DFT results

Task: estimate the LDA result for an Au-on-Zn substitution in ZnPbF6 (R-3) (sublattice concentration 1/4).
Answer: calculated ε(lowest unoccupied) − ε(highest occupied) 0.000 eV